First-principles data

[PBE0-D4//rev-vdW-DF2] the sublimation 1/2 Al2(NMe2)4(Me)2(s) → AlC5H15N2(g), molecular crystal, space group P21/c, 4 formula units per primitive cell, hypothetical packing copied from the Ga analogue, an ordered model of a disordered crystal (remark: the same calculation in rev-vdW-DF2 missed its lab check on differences between like compounds): solid-to-gas enthalpy change at 298 K = 150.1 kJ/mol
[DD-PBE0 on HSE06 geometries] zircon (ZrSiO4), Al–Al complex (AlSi–AlSi), charge -1, spin 1/2, about Cs symmetry, nucleus: Zr with 8 O at 2.11 to 2.34 Å, 2.34 Å from the atom with the most spin (remark: this charge is never the stable one; the isotropic part is numerically unsure by about 3 MHz; the isotropic part lacks core polarization): isotropic hyperfine parameter a for zirconium-91 = 6.51 MHz
[optB88-vdW//rev-vdW-DF2] reaction Si3H8* → SiH3SiH2SiH2* + H* on Ru/Si-terminated CsCl-type RuSi(110) precovered with 12.3 F per nm², lateral cell area: 0.97 nm² (remark: the same calculation in rev-vdW-DF2 missed its lab check on clean surfaces' barriers; the layer has a lower arrangement that the search missed; the surface itself rearranges; counts from the reactant's rearranged layer; may include a further rebuilding of the surface): apparent activation barrier, referenced to the gas-phase reactant = -0.87 eV
[r²SCAN] W substituting for Al at the coincidence interface of Al3Sc(111) with O-terminated α-quartz SiO2(0001), substituting on the most compressed Al site, one solute atom per 0.87 nm², matched at 3:4 surface cells, rotated by 30°, SiO2 strained by 1.7% and 1.7% (remark: not checked against measurements; an idealized interface, with no sites tried inside the SiO2; the partner has distorted; a lower structure may exist): E_seg relative to a substitutional site in bulk Al3Sc (negative if bound) = 0.86 eV
[HSE06] B on Si's site with added H near the interface of SiO2 on Si(001), 0.6 Å into the Si from interface 1 (remark: one site in one model): total spin moment in charge state +1 = 1 Bohr magnetons, largest local magnetic moment by Hirshfeld analysis, on Si, charge state +1 = 0.51 Bohr magnetons
[r²SCAN] diamond-cubic germanium, vacancy–Sb complex (VGe–SbGe), energetically preferred configuration in each charge state (remark: the spin is unsure): minimum eigenvalue of the elastic dipole tensor P(q = -1), electron chemical potential at the VBM (positive for a defect that expands the host) = -5.9 eV, middle eigenvalue of the elastic dipole tensor, charge state -1, E_F at the valence band maximum (positive for lattice expansion) = -5.9 eV, elastic dipole tensor, max. principal value (q = -1, E_F at VBM, > 0 for expansion) = 0.4 eV
[rev-vdW-DF2] Ir(CH3NC(CH3)NCH2)(CO)2 adsorbed on Ir(111) precovered with 23.6 B per nm², lateral cell area: 1.61 nm² (remark: the surface itself rearranges; the search may have missed a lower arrangement of the layer): smallest bond length between Ir of the adsorbate and B of the surface = 2.20 Å, smallest bond length between C of the adsorbate and B of the surface = 1.59 Å, smallest bond length between N of the adsorbate and B of the surface = 1.50 Å, longest C–N bond in the adsorbed species = 1.53 Å, longest Ir–C bond in the adsorbed species = 2.16 Å, C-C bond length of the adsorbed species = 1.50 Å
[r2SCAN+rVV10] octafluorocyclobutane adsorbed on fluorinated monoclinic ZrO2(-111), with 18.0 F per nm², molecularly adsorbed at 0.75 per nm² (remark: not checked against measurements; the surface is metastable, as it has a lower form): ΔE_ads (negative means binding) = -0.50 eV
[r2SCAN on r2SCAN+rVV10 geometries] clean α-Al2O3(1-102) slab, C atom (bonded to 3 H and C) of intact adsorbed EtSH, at a coverage of 0.82/nm² (remark: at best metastable, as a reacted form is lower): ground-state Bader charge of C = -0.01 e, Bader charge on core-ionised C, counting the hole's positive charge = -1.18 e, core-hole-induced increase in the adsorbate's Bader electron count (overestimates CT) = 0.13
[ωB97M-V/SMD//B3LYP-D4] F⁻ attack on the Si-N bond of Si(NH2)2-NH in the Si(NH2)2NH(SiH2NH)3 ring, a silicon nitride cluster model, in water, associative pathway, 3 additional explicit waters, etchant concentration 1 mol/L (remark: this method missed its lab check; ωB97M-V's Si-N barriers are far below those from measured etch rates): gas-phase electronic contribution to ΔG‡ at 25 °C = -42.3 kJ/mol, continuum solvation component of the Gibbs free energy barrier at 25 °C = 56.9 kJ/mol, ΔZPVE term in ΔG‡ (25 °C) = 7.9 kJ/mol, thermal enthalpy component of the free energy barrier at 25 °C = -7.2 kJ/mol, activation entropy term −TΔS‡ at 25 °C = 73.5 kJ/mol
[DD-r2SCAN] ordered Hf0.5Zr0.5O2 in Pc, Mg–C complex (MgHf–CO), atomically ordered alloy, global-minimum geometry for each charge state q (remark: not checked against measurements): minimum eigenvalue of the elastic dipole tensor P(q = +2), electron chemical potential at the VBM (positive for a defect that expands the host) = -1.0 eV, middle eigenvalue of the elastic dipole tensor, charge state +2, E_F at the valence band maximum (positive for lattice expansion) = 6.3 eV, elastic dipole tensor, max. principal value (q = +2, E_F at VBM, > 0 for expansion) = 11.5 eV
[ωB97M-V//ωB97X-D3(BJ)] exchange reaction CoCl2(g) + SiH2Cl2(g) → CoHCl(g) + SiHCl3(g): Eckart-barrier tunneling enhancement factor at the highest saddle point at 100 °C = 1, Eckart-barrier tunneling enhancement factor at the highest saddle point at 200 °C = 1, Eckart-barrier tunneling enhancement factor at the highest saddle point at 300 °C = 1, Eckart-barrier tunneling enhancement factor at the highest saddle point at 400 °C = 1